Crystal, Space group, Theory, Result
Ca4Ag3Zn, Pmm2, DFT-r2SCAN, electron occupation of the 4d subshell per silver atom 9.9; occupied Ag 4d band center relative to the Fermi level -5.15 eV; electron occupation of the 3d subshell per zinc atom 10; occupied Zn 3d band center relative to the Fermi level -7.41 eV
Ta2PdSe4S2, C2/m, r2SCAN+rVV10, shear modulus 23.2 GPa; Young modulus 59.2 GPa; Poisson's coefficient ν 0.28; ρ 7.37 g/cc; bulk modulus of elasticity 34.4 GPa; universal anisotropic index 4.3
VMnRh2, P4/mmm, DFT-r2SCAN, stiffness coefficient c11 223 GPa; stiffness coefficient c12 123 GPa; stiffness coefficient c13 165 GPa; stiffness coefficient c33 282 GPa; stiffness coefficient c44 104 GPa; stiffness coefficient c66 110 GPa
MgAg2Sn, P4/mmm, DFT-r2SCAN, distance between the nearest silver and tin atoms 3.00 Å; distance between the nearest magnesium and silver atoms 3.00 Å
Ba4Cu3SnO9, Pm-3n, DFT-r2SCAN, net magnetic moment μ 0.00 μB/atom
C8H15NO2, P-1, DFT-HSE06, theoretical minimum direct band gap 6.80 eV; theoretical E_gap with SO coupling 6.75 eV
La2AgAl, Pmm2, DFT-r2SCAN, theoretical Eg 0.00 eV
CdC2O4·3H2O, P-1, r2SCAN+rVV10, B/G 2.49; speed of sound (longitudinal) 4.16 km/s; transverse sound velocity 2.13 km/s; mean sound velocity vm 2.38 km/s; characteristic Debye temperature Θ 337 K; κ_min 1.1 W/m·K
Ba2Ni9B6, R-3c, DFT-r2SCAN, stiffness coefficient c11 200 GPa; stiffness coefficient c12 150 GPa; stiffness coefficient c13 73.1 GPa; stiffness coefficient c33 398 GPa; stiffness coefficient c44 58.4 GPa; stiffness coefficient c14 4.5 GPa
Cd2MnNbO6, C2/m, DFT-HSE06, maximum absolute local magnetic moment on Mn (atomic-sphere integration) 3.33 Bohr magnetons
SnGeMoO6, P4_2nm, r2SCAN shifted to the HSE06 gap, refractive index at 589 nm (E ⊥ c) 2.59; refractive index at 589 nm for light polarized along c 2.74
CrRhAs2, Pmc2_1, DFT-r2SCAN, site-resolved magnetic moment (Cr) 2.62 Bohr magnetons; site-resolved magnetic moment (Rh) -0.09 Bohr magnetons